According to DFT (PBEsol), CmPt2 (space group Fd-3m) (at 12 GPa) (remark: doubtful) has a near-EF spin polarization of -12.20 %.

According to DFT (PBEsol), tetragonal Pt4NiHg (space group P4/mmm) (remark: doubtful) has a near-EF spin polarization of -17.18 %, an E_MAE (easy axis > 0) of -0.104 meV atom⁻¹ and a magneto-crystalline anisotropy energy (MAE) per volume (positive values favour an easy axis) of -1.116 MJ/m³.

According to r²SCAN+rVV10, monoclinic VNiCl4I2 (space group C2/m) has a near-EF spin polarization of 99.99 % and a maximum atom-resolved spin moment of 1.595 μ_B.

According to r2SCAN meta-GGA, hexagonal Y2Co6Al3B (space group P-6m2) (-1% uniaxial strain along [0001]) (remark: doubtful) has a near-EF spin polarization of -41.46 %, a strain energy of 0.806 meV atom⁻¹ and a tension-positive uniaxial stress of -1.850 GPa.

According to MS2, cubic Cs2KVCl6 (space group Fm-3m) has a near-EF spin polarization of 100 % and a maximum atom-resolved spin moment of 1.886 μ_B.

According to DFT (PBEsol), tetragonal PtFe6Ni7 (space group P4/mmm) (at 3 GPa) has a near-EF spin polarization of -29.77 % and a maximum atom-resolved spin moment of 2.583 μ_B.

According to DFT (PBEsol), MgZr4Co5 (space group P4/mmm) has a near-EF spin polarization of -2.20 %, an E_MAE (easy axis > 0) of -0.003 meV atom⁻¹, a magneto-crystalline anisotropy energy (MAE) per volume (positive values favour an easy axis) of -0.035 MJ/m³ and an orbital magnetic moment μL of the most magnetic species of 0.024 μ_B.

According to vdW-DF2, Hf2TaVS8 (space group P3m1) (on the lattice of Hf2TaZrS8) has a near-EF spin polarization of 51.54 % and a maximum atom-resolved spin moment of 1.269 μ_B.

At the AM05 level, La2Ni3MnGe4 (space group P-4m2) (remark: doubtful) shows a near-EF spin polarization of 10.46 %.

At the DFT (PBEsol) level, cubic AgTlVF6 (space group F-43m) (-1.5% biaxial strain in the (111) plane) shows a near-EF spin polarization of 100 %, a maximum atom-resolved spin moment of 0.967 μ_B, a strain energy of 0.696 meV atom⁻¹ and a mean biaxial stress (tension positive) of -0.317 GPa.

According to DFT (PBEsol), tetragonal NbCo8 (space group I4/mmm) has a near-EF spin polarization of -64.56 % and a maximum atom-resolved spin moment of 1.447 μ_B.

At the r2SCAN meta-GGA level, HfTa2Mn3 (space group I4/mmm) (I4/mmm order with 56% unlike pairs) shows a near-EF spin polarization of -28.57 % and a maximum atom-resolved spin moment of 0.315 μ_B.

At the SCAN level, spinel CuCr2S4 (started as Fd-3m) (remark: doubtful: differences from other cells or methods may come from unequal k-meshes, smearings or other settings) shows a near-EF spin polarization of 62.84 %.

At the DFT (PBEsol) level, monoclinic FeHg2SeTe2 (space group C2/m) shows a near-EF spin polarization of -4.85 % and a maximum atom-resolved spin moment of 2.262 μ_B.

At the r2SCAN meta-GGA level, hexagonal Sr3MnN3 (space group P6_3/m) (+1% biaxial strain in the (0001) plane, other dimensions held) (remark: doubtful) shows a near-EF spin polarization of 64.65 %.

At the DFT-LDA level, tetragonal NbCo3Ge2 (space group P4/mmm) (remark: doubtful: the smearing may have much effect on the result) shows a near-EF spin polarization of -2.29 % and a maximum atom-resolved spin moment of 0.147 μ_B.